Task: estimate the DFT-LDA result for Ge1 Si1 [P4$_{3}$22, No. 95] (+1.2% [001] uniaxial strain).
Answer: computed band gap 0.40 eV
When Si0.5Ge0.5 (alloy, amorphous) is measured, the optical gap is 1.43 eV (film, hydrogenated a-Si,Ge:H, about 50 at.% Ge, magnetron sputtered, Tauc plot).

Task: estimate the DFT (r2SCAN) result for alpha-zinc(II) chloride.
Answer: static permittivity 5.0